Calculated properties

## Ga3Ni2Zr in No. 191
r2SCAN results
⟨q_Bader⟩(Zr): 1.60 e
⟨q_Bader⟩(Ni): -0.61 e
⟨q_Bader⟩(Ga): -0.13 e

## RhTiSr in No. 129
r2SCAN results
Fermi-level density of states: 0.99 per eV per atom

## C16H14N4 in No. 2
r2SCAN+rVV10 results
E_above_hull: 183 meV/atom
cohesive energy (E_coh): 5.16 eV per atom
ρ: 1.40 g/cm³

## HfCaCsF7 in No. 63
r2SCAN results
electric field gradient (EFG) Vzz at cesium nuclei: -8.65 ×10²¹ V/m²
electric field gradient asymmetry η at the cesium nucleus: 0.74
magnitude of CQ(Cs): 0.717 MHz
highest Cs NQR frequency: 0.145 MHz
electric field gradient (EFG) Vzz at calcium nuclei: -2.40 ×10²¹ V/m²
electric field gradient asymmetry η at the calcium nucleus: 0.33

## ZnCo2Ti in No. 123
r2SCAN results
real part ε1 of the complex permittivity for 633 nm light: 6.5
ε″(633 nm): 31

## Nb3WMo8 in Immm
r2SCAN results
maximum ρλ over the transport axes: 9.01 ×10⁻¹⁶ Ω m²

## PdSc2S in No. 63
r2SCAN results
Im ε_inter at ħω = 3 eV: 9.6
Im ε_inter at ħω = 5 eV: 6.5

## LaSrO2Br in No. 63
r2SCAN results
electron mass parallel to the c-axis: 0.38 mₑ
electron effective mass along the a axis: 0.39 mₑ
me* along b: 1.8 mₑ

## Ti4PdCu in Cmmm
r2SCAN results
incompressibility: 142 GPa

## Au2AgSc2 in No. 127
r2SCAN results
Im ε_inter at ħω = 3 eV: 8.1
Im ε_inter at ħω = 5 eV: 8.0

## RbMoO5PCl in No. 129
r2SCAN+U results
elastic constant C11: 207 GPa
elastic constant C12: 24.6 GPa
elastic constant C13: 13.4 GPa
elastic constant C33: 45.4 GPa
elastic constant C44: 0.3 GPa
elastic constant C66: 23.6 GPa

## MgB2H6 in No. 1
HSE06 results
calculated minimum direct band gap: 6.59 eV
calculated band gap with SOC: 6.55 eV